Computed values

Li2PrBr3 (space group R3m) | PBEsol, fully quasi-harmonic | mean linear thermal expansion at 300 K in the full quasi-harmonic approximation by PBEsol: 40.2 10⁻⁶/K
MgPtGe (space group F-43m), wavelength: 633, thickness: 10 | PBEsol, for the best-conducting or the mean polarisation | energy of the lowest plasmon for the best-conducting or the mean polarisation: 15.87 eV